Computed values

Q: What does HISS give for VMoF$_{6}$ [R$\bar{3}$] (+2.25% axial strain in the [11$\bar{2}$0] direction)?
A: The total magnetic moment per atom is 0.62 Bohr magnetons per atom.

Task: estimate the vdW-DF2 result for PtNi$_{3}$ [R$\bar{3}$m] (strained +3% in shear between [1$\bar{1}$00] and [0001]).
Answer: total magnetic moment per atom 0.56 Bohr magnetons per atom
When unstrained Ni0.75Pt0.25 (alloy) is measured, the saturation moment per atom is 0.44 μB.

Q: What does r2SCAN+rVV10 give for stannite Ag$_{2}$CoSnS$_{4}$ (under biaxial strain of +1.6% in the (100) plane, other dimensions fixed)?
A: The total magnetic moment per atom is 0.00 Bohr magnetons per atom.

Task: estimate the r2SCAN+rVV10 result for Fe2Mn5CoAl4 [I4mm].
Answer: total magnetic moment per atom 1.88 Bohr magnetons per atom

Task: estimate the LDA result for MgV$_{2}$Br$_{6}$ [C2/m] (remark: not the ground state).
Answer: total magnetic moment per atom 0.67 Bohr magnetons per atom

Q: What does PBEsol give for VRuPt$_{2}$ [P4/mmm]?
A: The total magnetic moment per atom is 0.06 Bohr magnetons per atom.

Q: What does rMS-RPBEl give for Mg$_{3}$Y$_{2}$Mn [P4/mmm] (remark: doubtful: it relaxed to a cell whose proportions differ from the given one's by over 8%)?
A: The total magnetic moment per atom is 0.71 Bohr magnetons per atom.

Task: estimate the LDA (VWN) result for Ni2AuAg [Fm-3m] (on the lattice of Ni2AuSn).
Answer: total magnetic moment per atom 0.11 Bohr magnetons per atom

Task: estimate the PBEsol+SOC result for FeCo$_{4}$Ga$_{3}$ [P4/mmm].
Answer: total magnetic moment per atom 0.66 Bohr magnetons per atom

Task: estimate the optPBE-vdW result for ordered Ti$_{1.5}$Hf$_{0.5}$Cu [P4/mmm] (lattice fixed to that of Sc$_{3}$HfCu$_{2}$).
Answer: total magnetic moment per atom 0.23 Bohr magnetons per atom

Task: estimate the LDA+U result for Sr2Mn2OTe2F2 [I4/mmm].
Answer: total magnetic moment per atom 0.00 Bohr magnetons per atom

Q: What does HLE16 give for RbCrTe$_{2}$ [R3m]?
A: The total magnetic moment per atom is 0.75 Bohr magnetons per atom.

Task: estimate the PBEsol+SOC result for DyAg3Ga2 [P6/mmm] (using the DyCu3Ga2 cell parameters).
Answer: total magnetic moment per atom 0.79 Bohr magnetons per atom

Task: estimate the HSE12 result for AgPtNiZn [I$\bar{4}$m2] (lattice fixed to that of MgPtNiZn).
Answer: total magnetic moment per atom 0.23 Bohr magnetons per atom

Task: estimate the HLE17 result for InCrO$_{2}$ [R$\bar{3}$m] (under biaxial strain of +1.5% in the (11$\bar{2}$0) plane, other dimensions fixed).
Answer: total magnetic moment per atom 0.76 Bohr magnetons per atom

Q: What does PBEsol give for CoPdNi2 [R3m]?
A: The total magnetic moment per atom is 0.86 Bohr magnetons per atom.